Calculated properties

Cd₇STe₆ [I4̄m2, #119] was studied in mBEEF (remark: doubtful: it includes the strain energy of another functional's geometry), where its formation energy equals -0.57 eV/atom. Within revTPSS, MgHg₃Se₃Te [Amm2, #38] is found to have a formation energy of -0.40 eV/atom. MgLu₂SiSe₆ [R3̄, #148] was studied in DFT (PBEsol), where its formation energy equals -1.13 eV/atom. Within hybrid DFT (HSE06), K₂SiAs₂ [Ibam, #72] (remark: doubtful: it includes the strain energy of another functional's geometry) is found to have a formation energy of -0.53 eV/atom. Y₆N₅F [C2/m, #12] was studied in DFT (PBEsol), where its formation energy equals -2.06 eV/atom. Within MACE-MPA-0 (machine-learned potential), YNaO₂ [P6₃/mmc, #194] is found to have a formation energy of -2.73 eV/atom. Within SevenNet-0 (machine-learned potential), MgTiN₂ [R3̄m, #166] is found to have a formation energy of -1.38 eV/atom. Within AM05, Li2SOH2 [P1] (P1 order with 58% unlike pairs) (remark: doubtful: it includes the strain energy of another functional's geometry) is found to have a formation energy of -1.17 eV/atom. Within RPA@r²SCAN, LiVPt₂ [P4/mmm, #123] (remark: doubtful: it includes the strain energy of another functional's geometry) is found to have a formation energy of -0.57 eV/atom. Within r²SCAN+rVV10, HfSi2C3 [P3m1] is found to have a formation energy of 0.49 eV/atom. VMoPt₁₄ [Imm2, #44] was studied in SevenNet-0 (machine-learned potential), where its formation energy equals -0.19 eV/atom. Within DFT (PBEsol), LaPtSn₂Si [I4mm, #107] is found to have a formation energy of -0.74 eV/atom. Within DFT (PBEsol), Mo₄Ru₅Al [P4/mmm, #123] is found to have a formation energy of -0.07 eV/atom. Within r²SCAN+D3(BJ), Au2ClF3 [P-1] (remark: doubtful: it includes the strain energy of another functional's geometry) is found to have a formation energy of -0.81 eV/atom. Within DFT (PBEsol), Ni₅GaAs [P4/mmm, #123] is found to have a formation energy of -0.32 eV/atom. HgAs2 [Pna21] was studied in LAK (remark: doubtful: it includes the strain energy of another functional's geometry), where its formation energy equals 0.16 eV/atom. Mg₆S₅Te [C2, #5] was studied in DFT (r2SCAN), where its formation energy equals -1.54 eV/atom. Pb₄GeSi₇ [P3m1, #156] was studied in LAK (remark: doubtful: it includes the strain energy of another functional's geometry), where its formation energy equals 0.37 eV/atom. Within DFT (r2SCAN), KIrTe₂ [P3̄m1, #164] is found to have a formation energy of -0.65 eV/atom. HfSnPt₂Se₈ [C2/m, #12] was studied in rev-vdW-DF2, where its formation energy equals -0.58 eV/atom. K2SF2Cl4 [I4/mmm] was studied in hybrid DFT (HSE06), where its formation energy equals -1.32 eV/atom. Within MACE-MPA-0 (machine-learned potential), Mg₃Hg₃Se₅Te [P3m1, #156] is found to have a formation energy of -0.69 eV/atom. Within DFT (PBEsol), K₂SrPbSn₂O₇ [P3, #143] is found to have a formation energy of -1.66 eV/atom. TaAg₅ [C2/m, #12] was studied in DFT (PBEsol), where its formation energy equals 0.18 eV/atom.